Calculated properties

We ran r²SCAN+rVV10 on La2GeI2 (P-3m1) (remark: without LO-TO splitting) and found that its highest zone-center phonon frequency is 181 cm-1. When BiLuO3 (R3c, no. 161) (at 300 K) is calculated with DFT (r2SCAN), the frequency below which heat is carried in 100 nm grains (50%) is 49 cm-1 and the frequency below which heat is carried in 100 nm grains (90%) is 162 cm-1. We ran HSE06 with spin–orbit coupling on CB electrons in Sc2Te3 (R-3, no. 148) and found that its Seebeck coefficient at 600 K (doping 1e+18 per cm³) is -297 μV/K, its Seebeck coefficient at 600 K (doping 1e+19 per cm³) is -500 μV/K, its Seebeck coefficient at 600 K (doping 1e+20 per cm³) is -308 μV/K and its Seebeck coefficient at 600 K (doping 1e+21 per cm³) is -108 μV/K. When Zn(NH3)CO3 (Pna2_1, no. 33) is calculated with r²SCAN+rVV10, the rms displacement at 298 K (Zn, a) is 0.131 Å, the rms displacement at 298 K (Zn, b) is 0.141 Å, the rms displacement at 298 K (Zn, c) is 0.157 Å, the rms displacement at 298 K (C, a) is 0.122 Å, the rms displacement at 298 K (C, b) is 0.126 Å and the rms displacement at 298 K (C, c) is 0.140 Å.